trigonal BiGaSe₂Te (P3m1, #156), under an applied pressure of 1.5 GPa | MS2 | D(E) averaged from about 0.4 eV below to about 0.4 eV above E_F: 0.198 states/eV per atom